Computed values

a mean-field microkinetic model on r2SCAN+rVV10//rev-vdW-DF2 (worse than guessing on published processes) predicts that thermal ALD of RuSi on Ru/Si-terminated CsCl-type RuSi(110) from Ru(chd)(CO)3, then SiH2I2 (doses: 10 Pa for 2 s then 100 Pa for 10 s, with 5 s purges, chd: 1,3-cyclohexadiene) (remark: this model missed its lab check; growth from the precursor alone may be false; the model has no sink for the precursor's carbon, so any that stays limits growth; some by-products' volatility is assumed; no growth of RuSi, with solid SiC favoured; that may be false, as this functional puts deposition too far uphill; not yet steady) has a net Ru growth per cycle (100 °C) of 0.0086 atoms/nm² and a net Si growth per cycle (100 °C) of 0.013 atoms/nm². transition-state theory on rev-vdW-DF2//r2SCAN+rVV10 gives the reaction Si2H6(g) → SiH3* + SiH3* (dissociative adsorption) at the two atoms of one dimer (bare Si and bare Si) on otherwise H-covered Si(001)-2×1, with one P atom in the nearest like top site that isn't bonded to the site (no H on P, 2.36 nm² cell) (remark: r2SCAN+rVV10 missed its lab check on barriers) a log10 of the rate of crossing the barrier in s⁻¹ (from the gas at 1 Torr, per free site, 400 °C) of 1.3, a log10 of the rate of crossing the barrier in s⁻¹ (from the gas at 1 Torr, per free site, 600 °C) of 1.6, a log10 of the rate of crossing the barrier in s⁻¹ (from the gas at 1 Torr, per free site, 800 °C) of 1.8, a log10 of the rate of crossing the barrier in s⁻¹ (from the gas at 1 Torr, per free site, 1000 °C) of 1.9, a log10 of the rate constant of crossing the barrier in s⁻¹ (from the adsorbed state, 400 °C) of 9.1 and a log10 of the rate constant of crossing the barrier in s⁻¹ (from the adsorbed state, 600 °C) of 10.0. ωB97M-V//PBE0-D3(BJ) predicts that the gas-phase reaction Sn(SiH3)4 → Sn(SiH3)3 + SiH3 has a bond dissociation enthalpy at 298 K of 267.9 kJ/mol, a Gibbs energy of reaction at 298 K and 1 bar of 216 kJ/mol, a Gibbs energy of reaction at 500 K and 1 bar of 179 kJ/mol and a Gibbs energy of reaction at 700 K and 1 bar of 142 kJ/mol. LAK on r2SCAN geometries gives a Zn atom (neighbours O at 1.93, 2.01, 2.05 and 2.06 Å; H at 1.73 Å; nearest metal Zn at 2.97 Å; 1.73 Å from the defect) at interstitial H (charge 0; as H on metal; nearest metals Zn at 1.7 Å, Zn at 2.0 Å, Ga at 3.0 Å, Ga at 3.1 Å and Ga at 3.1 Å) in a-GaZnO (Ga:Zn = 1:1) (remark: a learned potential made the glass; the isotropic part lacks core polarization; this form is never the stable one in HSE06) an isotropic ⁶⁷Zn hyperfine coupling of -8.1 MHz, a principal ⁶⁷Zn hyperfine value (smallest in size) of -7.7 MHz, a principal ⁶⁷Zn hyperfine value (middle in size) of 13.7 MHz and a principal ⁶⁷Zn hyperfine value (largest in size) of -30.4 MHz. HSE06 (partly with r2SCAN force constants) + T-matrix and Boltzmann transport gives an iron atom occupying an indium lattice site in rhombohedral GaInO₄Zn (space group R3m) (1 × 10²⁰ neutral defects per cm³, each with 5 unpaired electrons, ordered configuration, averaged over crystal directions) (remark: the same calculation in r2SCAN missed its lab check; leaves out scattering by the defect's spin or reorientation; the real, disordered material conducts heat much less well) a lattice thermal conductivity at 300 K (with only the defect's mass change) of 24.4 W/(m K) and a lattice thermal conductivity at 300 K (with only the defect's force-constant change) of 24.7 W/(m K). rev-vdW-DF2//r2SCAN+rVV10 predicts that SiCl₂ adsorbate on non-crystalline Al₂O₃ with an areal density of 7.2 OH groups per nm² (coverage 0.90 per nm², reacted: SiOHCl2 (with OH from the surface, on Al)) (remark: not checked against measurements; one small patch, and a learned potential made the glass; the surface is metastable, as it has a lower form; other products may be lower) has a reactive adsorption energy from the gas (negative if exothermic) of -1.70 eV. r2SCAN ΔSCF on r2SCAN+rVV10 geometries gives a surface Ru atom (bonded to H and 9 Ru, and to C of the adsorbate; 1.2 Å below the adsorbate-free surface's top heavy atom) beside reacted AlHMe2 (split into CH4Al (on O and Ru) and CH3 (on Ru)) on (2×2)-O/Ru(0001) (0.25 ML, hcp hollow) (at a coverage of 0.99/nm²) (remark: its lab check passed, but had no case like this; other products may be lower) a core-level Ru 3d5/2 binding energy (from the Fermi level, calibrated to one measured line) of 279.63 eV, a core-level Ru 3d5/2 binding-energy shift (relative to the substrate's own line) of -0.36 eV, an initial-state part of the Ru 3d5/2 shift (relative to the substrate's own line) of -0.32 eV and a final-state (screening) part of the Ru 3d5/2 shift (relative to the substrate's own line) of -0.04 eV. optB88-vdW//r2SCAN+rVV10 predicts that the reaction O-H* + HfCl4 → O-HfCl3* + HCl at a full inhibitor layer of ethanol (bound by EtOH + OH* → C2H5O* + H2O; 5.9 per nm²) on non-crystalline HfO₂ with 6.7 surface OH groups per square nanometer (surface cell area 1.19 nm²) (remark: not checked against measurements; one patch of a glass that a learned potential made) has a transition-state energy (relative to the separated reactants) of 0.87 eV, an activation barrier (from the adsorbed state) of 1.60 eV, a shift of the transition-state energy by the inhibitor (inhibited less uninhibited surface, each at its best site) of 2.36 eV, a reaction energy (from the separated reactants to the adsorbed products) of -0.50 eV and a reaction energy (from the separated reactants to the separated products) of 0.17 eV. LAK ΔSCF on r2SCAN geometries gives a Ga atom (with a share of the trapped electrons; neighbours O at 1.84, 1.87 and 2.29 Å; nearest metal Ga at 2.48 Å; 1.45 Å from the defect) at an O vacancy (charge 0; the missing O was bonded to 1 In and 2 Ga; nearest metals Ga at 1.4 Å, Ga at 1.7 Å, In at 2.3 Å, Ga at 3.5 Å and Zn at 3.6 Å) in amorphous oxide with a metal composition of In:Ga:Zn = 2:3:1 (remark: not checked against measurements; a learned potential made the glass) a core-level Ga 2p binding-energy shift (relative to its element's mean in the defect-free film) of -0.05 eV. transition-state theory with Eckart tunneling on r2SCAN-D4//ωB97X-D3(BJ) gives the gas-phase reaction MoH2Cp2 + cyclo[OSiH2OSiH2OSiH2OSiH2] → MoH(OSiH2OSiH2OSiH2OSiH3)Cp2 (second reactant: a molecular model of a siloxane ring of four Si; surface modeled: silica) (remark: not checked against measurements; part of the path wasn't followed, so the barrier may be higher) a log10 of the rate constant in cm³ molecule⁻¹ s⁻¹ (100 °C, high-pressure limit) of -42.6, a log10 of the rate constant in cm³ molecule⁻¹ s⁻¹ (200 °C, high-pressure limit) of -37.0, a log10 of the rate constant in cm³ molecule⁻¹ s⁻¹ (300 °C, high-pressure limit) of -33.3 and a log10 of the rate constant in cm³ molecule⁻¹ s⁻¹ (400 °C, high-pressure limit) of -30.7. r2SCAN predicts that an O atom (neighbours Zn at 2.02 Å (which has 4 O), Zn at 2.07 Å (4 O), In at 2.16 Å (4 O), In at 2.19 Å (5 O); 2.82 Å from the defect) at an O vacancy (charge +1; the missing O was bonded to 2 In and 2 Zn; nearest metals In at 2.0 Å, Zn at 2.2 Å, Zn at 2.6 Å, In at 3.2 Å and In at 3.5 Å) in amorphous oxide with a metal composition of In:Ga:Zn = 4:2:3 (remark: a learned potential made the glass; it may ionize in a larger cell; this form is never the stable one in HSE06) has a net s spin on the atom (in its PAW sphere) of 0.011 electrons and a net p spin on the atom (in its PAW sphere) of 0.056 electrons. r2SCAN+rVV10 predicts that the etch step (*Ge)(*Si)(*SiH)SiF + HF(g) → (*Si)(*SiH)SiF2 + *GeH (HF breaking the Si-Ge back bond; Ge in place of one of the site's Si neighbours) on mono-H-terminated Si(100)-(2×1) (one H bonded to each dimer atom) (1.18 nm² supercell) has a zero-point correction to the activation barrier (from the adsorbed state) of -0.11 eV, a zero-point correction to the transition-state energy (relative to the separated reactants) of -0.05 eV, a zero-point correction to the adsorption energy before reaction of 0.07 eV and a zero-point correction to the reaction energy (from the separated reactants to the product) of 0.01 eV.